Computed values

Compound & System & Method & Remark & Base-10 logarithm of the barrier-crossing rate constant in s⁻¹ at 100 °C & Base-10 logarithm of the barrier-crossing rate constant in s⁻¹ at 200 °C & Base-10 logarithm of the barrier-crossing rate constant in s⁻¹ at 300 °C & Base-10 logarithm of the barrier-crossing rate constant in s⁻¹ at 400 °C \\
\hline
a-SiO₂ with 4.1 OH/nm² & reaction O-H* + O-V(NMe2)3* → (O)2V(NMe2)2* + HNMe2 (later ligand exchange; following O-H* + V(NMe2)4 → O-V(NMe2)3* + HNMe2; the grafted V is bonded to one O of the surface), surface supercell of 1.45 nm² & transition-state theory on r²SCAN+rVV10 & this method missed its lab check on barriers; a higher saddle may lie on the way; one patch of a glass that a learned potential made; the products lie above the transition state & 6.6 & 7.8 & 8.6 & 9.1 \\